{"compound": "Fe₆Pd", "space_group": "#12", "method": "PET-OMat-S (machine-learned potential)", "V/N [Å3/atom]": 12}
{"compound": "InCoFeTi", "space_group": "#216", "system": "cell parameters taken from TiFeCoAl", "method": "AM05", "net spin moment [Bohr magnetons per atom]": 0.0}
{"compound": "Pt₇Rh₂", "space_group": "#69", "method": "SCAN+rVV10", "remark": "doubtful: it includes the strain energy of another functional's geometry", "heat of formation [eV atom⁻¹]": 0.0}
{"compound": "PtZnLa₂O₆", "space_group": "#12", "method": "HSE", "calculated E_g (direct) [eV]": 3.414}